When CF3COOH adsorbed on the Ru(0001)(2×2)-O surface with O in hcp hollows at 1/4 ML (not dissociated, surface concentration 0.99E14 cm-2) is calculated with r2SCAN+rVV10, the shortest adsorbate–surface O–Ru distance is 2.15 Å, the shortest H-bond donated by the adsorbate (O–H···O, H···acceptor distance) is 1.50 Å, the largest change in O-H bond length on adsorption is 0.059 Å, the largest change in C-O bond length on adsorption is -0.049 Å and the largest change in C-F bond length on adsorption is -0.004 Å.